{"formula": "tetragonal Ta₂Nb₂CrN₅", "sg": "No. 107", "xc": "PBEsol", "remark": "not the ground state", "bulk modulus [GPa]": 327}
{"formula": "orthorhombic NaOsO₃(1 0 0) surface", "sg": "No. 62", "case": "d_slab = 5.4 Å", "xc": "vdW-DF-cx", "work function [eV]": 4.6}
{"formula": "trigonal Y₃RhPd₂Sn₃", "sg": "No. 157", "xc": "r2SCAN", "remark": "doubtful: the k-mesh, or the interpolation on it, may be too coarse", "lattice constant a [Å]": 7.649, "lattice constant c [Å]": 3.798}
{"formula": "tetragonal GaAl₅P₆", "sg": "No. 115", "case": "neutral P vacancy (V_P) (site 2 of 3), 48-atom simulation cell", "xc": "AM05", "remark": "doubtful", "net spin moment of the cell [μB]": 1}
{"formula": "monoclinic Sr₅S₄Se(1 0 0) surface", "sg": "No. 12", "case": "d_slab = 18.4 Å", "xc": "HSE06", "surface energy [J/m2]": 1.2}
{"formula": "monoclinic Ca₅MnP₄", "sg": "No. 8", "xc": "MACE-MPA-0 (machine-learned potential)", "remark": "not the ground state", "energy of formation [eV/atom]": -1.0}
{"formula": "orthorhombic Mg₂Rh₃Si", "sg": "No. 65", "xc": "r2SCAN", "density of states within about 0.4 eV of the Fermi level [states/eV per atom]": 0.219}
{"formula": "rhombohedral NaYSSe(112̄0) surface", "sg": "No. 160", "case": "d_slab = 8.0 Å", "xc": "r2SCAN", "surface energy [J/m2]": 0.8}
{"formula": "hexagonal scandium monotelluride(112̄0) surface", "sg": "No. 194", "case": "d_slab = 10.2 Å", "xc": "LDA", "density of states within about 0.4 eV of the Fermi level [states/eV per atom]": 0.887}
{"formula": "orthorhombic Si₈C₇Ge", "sg": "No. 25", "case": "B at the C position (B_C) (site 2 of 5), 1 out of 14", "xc": "LDA", "density of states within about 0.4 eV of the Fermi level [states/eV per atom]": 0.031}
{"formula": "rhombohedral zinc selenide(112̄0) surface", "sg": "No. 160", "case": "d_slab = 8.0 Å", "xc": "LDA", "ionization energy [eV]": 6.1, "expt.": "ZnSe (F-43m): ionisation energy = 6.7 eV (sum of band gap and electron affinity)"}
{"formula": "monoclinic MgSn₄Se₅", "sg": "No. 12", "case": "As at the Se position (As_Se) (site 2 of 3), 1 out of 15", "xc": "r2SCAN", "density of states within about 0.4 eV of the Fermi level [states/eV per atom]": 0.205}
{"formula": "monoclinic InGaAl₃N₅", "sg": "No. 8", "case": "C at the N position (C_N) (next to 2 Al, 1 Ga and 1 In), 1 out of 15", "xc": "HSE06", "computed widest gap near the Fermi level [eV]": 1.793, "net spin moment of the cell [μB]": 1, "largest spin moment on one atom [μB]": 0.400}
{"formula": "Mg2Cd3STe4", "sg": "R3m", "case": "(11-20) surface, 6.7 Å film", "xc": "HSE06", "ionization energy [eV]": 5.9}
{"formula": "trigonal VSiGe", "sg": "No. 151", "xc": "r2SCAN", "computed band gap [eV]": 0.0}
{"formula": "B19′ TiPd(0 1 0) surface", "case": "d_slab = 6.8 Å", "xc": "r2SCAN", "surface energy [J/m2]": 2.0}
{"formula": "orthorhombic PbCdSnTe₃(0 1 0) surface", "sg": "No. 44", "case": "d_slab = 12.6 Å", "xc": "r2SCAN+SOC", "work function [eV]": 4.3}
{"formula": "tetragonal Sc₃PdGa₂(1 0 1) surface", "sg": "No. 123", "case": "d_slab = 9.4 Å", "xc": "HISS", "remark": "doubtful: it includes the strain energy of another functional's geometry", "surface energy [J/m2]": 1.6}
{"formula": "In3Ga5Se6S2", "sg": "Pm", "case": "Zn substituting for Ga (site 4 of 5), 1 in 10", "xc": "rVV10", "substitution energy [eV]": 0.4}
{"formula": "tetragonal Ta₃Mo₂Fe", "sg": "No. 123", "xc": "HSE06", "density of states within about 0.2 eV of the Fermi level [states/eV per atom]": 0.528, "spin polarisation near the Fermi level [%]": 14.75, "largest spin moment on one atom [μB]": 2.471}
{"formula": "double perovskite Ba₂CaTeO₆(1 1 0) surface", "case": "d_slab = 11.8 Å", "xc": "HSE06", "mean distance to the nearest neighbour [Å]": 2.114, "distance between the film's outermost nuclei [Å]": 11.20, "shortest distance between two atoms [Å]": 1.864}
{"formula": "monoclinic Sc₂RhGeSi", "sg": "No. 12", "xc": "MACE-MPA-0 (machine-learned potential)", "energy of formation [eV/atom]": -1.0}
{"formula": "orthorhombic Mg₂LaPd(1 1 0) surface", "sg": "No. 63", "case": "d_slab = 11.9 Å", "xc": "HSE06", "work function [eV]": 3.5}
{"formula": "MgMnGe", "case": "(100)-oriented slab, approximately 8 Å thick, with Ga on the outermost Mg sites", "xc": "PBEsol", "work function [eV]": 4.6}
{"formula": "monoclinic SnGeSi₂O₈", "sg": "No. 3", "case": "neutral Si vacancy (V_Si) (site 2 of 2), 24-atom simulation cell", "xc": "LDA", "net spin moment of the cell [μB]": 4, "largest spin moment on one atom [μB]": 0.378}
{"formula": "YNiGa", "sg": "Pnma", "case": "neutral Ga vacancy, 24-atom cell, from the pure elements", "xc": "MACE-MPA-0 (machine-learned potential)", "defect formation energy [eV]": 2.2}
{"formula": "Zr2Ti3RuN6", "sg": "C2/m", "case": "(010) surface, 13.8 Å film", "xc": "vdW-DF-C09", "density of states within about 0.2 eV of the Fermi level [states/eV per atom]": 0.681}
{"formula": "YHfP₂", "case": "(112̄0)-oriented slab, approximately 8 Å thick, indexed in the ordered unit cell, with Lu on the outermost Y sites", "xc": "r2SCAN", "density of states within about 0.2 eV of the Fermi level [states/eV per atom]": 0.403}
{"formula": "Sn3Ge11", "sg": "R3m", "case": "neutral Ge vacancy (site 7 of 11), 42-atom cell", "xc": "HSE06", "density of states within about 0.4 eV of the Fermi level [states/eV per atom]": 0.149}
{"formula": "ZrPd2Si2", "sg": "Cmc21", "xc": "r2SCAN+D3(BJ)-ATM+SOC", "remark": "doubtful: it includes the strain energy of another functional's geometry", "energy of formation [eV/atom]": -0.8}
{"formula": "WAl12", "sg": "Im-3", "xc": "r2SCAN", "density of states within about 0.4 eV of the Fermi level [states/eV per atom]": 0.310}
{"formula": "monoclinic Ge₃SnPb₄", "sg": "No. 8", "xc": "r2SCAN", "volume [Å³/atom]": 33}